Computed values

At the ωB97X-D3(BJ) level, gaseous H3PO4⁻ (doublet, anion of: phosphoric acid) (remark: the ion is at best metastable) shows a minimum bond length d_min(P–O) of 1.458 Å, a length of the longest P–O bond of 1.595 Å and a length of the O–H bond of 0.978 Å.
At the ωB97X-D3(BJ) level, gaseous PhPO3H2⁻ (doublet, anion of: phenylphosphonic acid) (remark: the ion is at best metastable) shows a minimum bond length d_min(P–O) of 1.480 Å, a length of the longest P–O bond of 1.637 Å, a length of the O–H bond of 0.965 Å, a length of the P–C bond of 1.721 Å, a shortest distance between two bonded carbon atoms of 1.375 Å and a longest C–C bond distance of 1.457 Å.
According to ωB97X-D3(BJ), gaseous PhPO3H2 (name: phenylphosphonic acid) has a minimum bond length d_min(P–O) of 1.466 Å, a length of the longest P–O bond of 1.608 Å, a length of the O–H bond of 0.968 Å, a length of the P–C bond of 1.786 Å, a shortest distance between two bonded carbon atoms of 1.393 Å and a longest C–C bond distance of 1.402 Å.